First-principles data

## Nb3Fe7CoAl (space group P3m1), Vac_Nb (q = 0) (next to 3 Al, 3 Co, 9 Fe and 1 Nb), 36-atom cell, chemical potentials of the pure elements
PET-OMat-S (machine-learned potential) results
remark: not the ground state
formation enthalpy: 3.14 eV